orthorhombic Ba$_{6}$Bi$_{6}$O$_{17}$ (Immm) by r2SCAN → square root of the Fermi-surface average of v_F² 4.34 10⁵ m/s, intraband plasma frequency for a-axis polarisation 1.65 eV, b-axis plasma frequency 2.35 eV, c-axis plasma energy ħω_p 1.20 eV
tetragonal Pt$_{5}$Se$_{4}$ (I4/m) by r2SCAN → square root of the Fermi-surface average of v_F² 3.94 10⁵ m/s, intraband plasma frequency for a-axis polarisation 2.12 eV, b-axis plasma frequency 2.12 eV, c-axis plasma energy ħω_p 4.98 eV